| Crystal | Space group | Method | Heat of formation [eV atom⁻¹] |
|---|---|---|---|
| MgTiN2 | Pnma | r2SCAN | -1.53 |